Crystal, Space group, Case, Method, Drude plasma frequency [eV]
Ti2Nb3W5Si8N22, P3m1, -, "r2SCAN, from the optical spectrum", 3.22
Ba2Y3Te4F2, P-3m1, -, "r2SCAN+rVV10, from the optical spectrum", 3.19
Sc4SbS2, Cmcm, -, "r2SCAN, from the optical spectrum", 2.12
V-Ru-Ir compound VRuIr6, Pm-3m, "wavelength: 633, thickness: 10", "r2SCAN, from the optical spectrum", 5.25